O3 W1 (P4/nmm, tetragonal), +4.5% shear deformation between [001] and [110] / WC (remark: doubtful) / electron effective mass 0.24 m0 [expt.: unstrained O3 W1 (P21/c): electron mass 0.9 m_e (298 K, approximate value)]
Cd1 F4 Pb1 (P4/mmm, tetragonal), uniaxial [110] strain of +3%, laterally clamped / PBE / electron effective mass 0.51 m0
α-CsPbI₃ / r²SCAN+D3(BJ) / electron effective mass 0.17 m0
Na4 S4 Sn1 (P4̄2₁c, tetragonal) / PBE / electron effective mass 0.32 m0
ordered Sn₀.₅Ge₂.₅N₄ (R3̄m, rhombohedral), uniaxial [11̄00] strain of +2%, laterally clamped / PBEsol / electron effective mass 0.13 m0
Cl6 Cs2 Na1 Sc1 (P4/mmm, tetragonal), under 8 GPa / r2SCAN (remark: doubtful) / electron effective mass 1.57 m0
Hf1 O7 Ti1 Y2 (C2/m, monoclinic), C2/m configuration, 100% heteroatomic pairs / WC (remark: doubtful) / electron effective mass 2.75 m0
Cl4 Hf1 (P2/c, monoclinic), -1% uniaxial strain parallel to [001] / LDA (remark: doubtful: the differences between the cells may be largely numerical noise or rounding) / electron effective mass 2.47 m0
Al1 Ga2 O6 Sc1 (P1, triclinic), +1.5% (100) biaxial strain / r2SCAN / electron effective mass 0.36 m0
ordered In₀.₁₂₅Al₀.₈₇₅N (P4/mmm, tetragonal), ε_biax = +3% in the (001) plane, all other strains zero / PBEsol (remark: doubtful) / electron effective mass 0.46 m0
InAlO3 (R32) / LDA / electron effective mass 0.26 m0
Br1 Ca1 Cl1 (P2/m, monoclinic), +2.4% (001) biaxial strain / rSCAN / electron effective mass 0.58 m0
pre-perovskite PbTiO₃ (I4/m, tetragonal), +1% uniaxial strain parallel to [110] / optB88-vdW / electron effective mass 1.07 m0
wurtzite H₄NF / PBE+D3 / electron effective mass 1.55 m0
Sn2BiTaO6 (Pmm2) / PBE (remark: doubtful) / electron effective mass 0.66 m0
Ba4 O12 Sn1 Zr3 (P4/mmm, tetragonal), +2% (001) biaxial strain / r2SCAN / electron effective mass 0.60 m0
Al1 In1 O4 Zn1 (Imma, orthorhombic), -1.5% uniaxial strain parallel to [010] / PBEsol / electron effective mass 0.25 m0
Ge1 I2 La2 (R3̄m, rhombohedral) / r²SCAN+rVV10 / electron effective mass 0.45 m0
ordered Sr₀.₅Ca₀.₅SnO₃ (Fm3̄m, cubic), under 7.5 GPa / r2SCAN / electron effective mass 0.26 m0
O6 Pb1 Sn1 Ti1 Zr1 (Imm2, orthorhombic), -1.2% (001) biaxial strain / PBEsol (remark: doubtful) / electron effective mass 0.93 m0
In4BP5 (Cm), +2% biaxial strain in the (001) plane, other dimensions held / r2SCAN / electron effective mass 0.29 m0
ordered In₀.₄Ga₀.₆N (C2, monoclinic) / r2SCAN / electron effective mass 0.11 m0
C1 O4 Si1 (Cmmm, orthorhombic) / PBEsol+U / electron effective mass 0.48 m0
ordered InGa₀.₅Al₀.₅O₃ (Cm, monoclinic), +3.38% shear deformation between [100] and [010] / optB88-vdW (remark: doubtful: the differences between the cells may be largely numerical noise or rounding) / electron effective mass 0.25 m0
Ge2 Hf1 O8 Si1 (Immm, orthorhombic) / PBE / electron effective mass 0.28 m0
Cd3 Hg1 S6 Zn2 (Cm, monoclinic) / SCAN / electron effective mass 0.14 m0
ordered Si₂.₅Ge₀.₅N₄ (Cc, monoclinic), +4.5% shear deformation between [001] and [010] / PBE+D3(BJ) / electron effective mass 0.57 m0
Ge1 Mg1 O3 (C2/m, monoclinic), -2% (001) biaxial strain / revPBE+D3(BJ) / electron effective mass 0.36 m0
Mg4Zn3O7 (R-3m) / r2SCAN / electron effective mass 0.38 m0
Hf1 O8 Si2 Sn1 (Pm, monoclinic), +3% (001) biaxial strain / r2SCAN / electron effective mass 0.43 m0
HfZrO4 (R-3m) / r2SCAN / electron effective mass 0.96 m0
Cd1 In2 Se2 Te2 (C2, monoclinic), +3% uniaxial strain parallel to [100] / PBE / electron effective mass 0.11 m0